Calculated properties

| Formula | Theory | Valence band lineup (Si3Ge measured from SnO) [eV] | Conduction band lineup (Si3Ge measured from SnO) [eV] |
|---|---|---|---|
| tetragonal Si3Ge (112) [diamond structure (110)]/tetragonal SnO (001) heterojunction, fit 2 | r2SCAN+rVV10 with HSE06 band edges | -0.0953 | 0.488 |